mBJ predicts that Cs3AgO (space group P63/mmc) (-1% biaxial strain in the (10-10) plane) (remark: doubtful) has an electron effective mass of 0.59 m0.
DFT-PBE predicts that LiAgCl₂ (lithium silver chloride) (space group R3̄m) has an electron effective mass of 0.57 m0.
DFT-PBEsol predicts that Ga4Br7 (space group R-3m) (+0.75% biaxial strain in the (0001) plane) has an electron effective mass of 0.48 m0.
rev-vdW-DF2 predicts that ZrSSe (space group C2/m) (cell parameters taken from SnSSe) (remark: doubtful) has an electron effective mass of 0.62 m0.
PBE+D3 gives MgSnZn₂O₄ (magnesium tin zinc oxide) (space group P4̄2m) ([001] axis strained uniaxially by +0.8%) (remark: doubtful) an electron effective mass of 0.52 m0.
revPBE predicts that Pb₂ZrTiO₆ (lead zirconium titanium oxide) (space group P4/mmm) (remark: doubtful) has an electron effective mass of 0.79 m0.
DFT-PBEsol predicts that SnTiO3 (space group Amm2) has an electron effective mass of 0.96 m0.
DFT (LDA) gives Ge2SSe (space group Pmn21) (-0.8% biaxial strain in the (010) plane) an electron effective mass of 0.28 m0.
DFT-PBE predicts that Al₂GaSbAs₂ (space group I4̄m2) (at 4 gigapascals) (remark: doubtful) has an electron effective mass of 0.18 m0.
DFT-PBE gives ScInO₃ (scandium indium oxide) (space group R32) an electron effective mass of 0.35 m0.
AM05 gives beta-quartz SiO₂ an electron effective mass of 0.53 m0. When SiO2 (amorphous) is measured, the electron mass is 0.5 m_e (film, tunnelling effective mass, thermally grown thin oxide, Fowler-Nordheim tunnelling).
mBJ predicts that Y₂ScGaN₄ (yttrium scandium gallium nitride) (space group R3̄m) ([11̄00] axis strained by -4.5%, remaining dimensions unchanged) (remark: doubtful) has an electron effective mass of 0.40 m0.
r2SCAN+rVV10 gives TeSiO4 (space group Cmmm) an electron effective mass of 0.95 m0.
DFT-PBE predicts that Li₂MoO₄ (lithium molybdenum oxide) (space group Fd3̄m) has an electron effective mass of 2.44 m0.
GLLB-SC predicts that ordered CuI₀.₂₅Cl₀.₇₅ (space group P4̄3m) (-2% equibiaxial strain in (111)) has an electron effective mass of 0.27 m0.
DFT (LDA) gives ScGaAlN₃ (scandium gallium aluminum nitride) (space group P3m1) an electron effective mass of 0.46 m0.